4H-SiC/SiO2 heterostructure formed on the polar faces, Si atom (bonded to 3 C at 1.84 to 1.85 Å and 1 F at 1.84 Å; bonded to the added F; 0.9 Å into the 4H-SiC from the interface at the Si face (0001) of 4H-SiC) at an O vacancy with added F (charge +1; 0.9 Å into the amorphous SiO2 from the interface at the Si face (0001) of 4H-SiC) in a stack
functional: hybrid DFT (HSE06)
remark: one small model of the interface
intrinsic-atomic-orbital (IAO) charge of Si (ground state): 1.25 e